Simulation summary

r2SCAN run on Co3Sb [Cmcm] finished: maximum local magnetic moment = 1.94 μ_B, volume magnetization μ_0M = 1.09 T, magnitude of the spin polarization at the Fermi level = 55 %, lowest energy among non-FM spin configurations, referenced to FM = 15 meV per magnetic atom
r2SCAN+rVV10 run on Tl3CdCl5 [C2/m], (40-3) facet finished: surface energy σ = 0.24 J m-2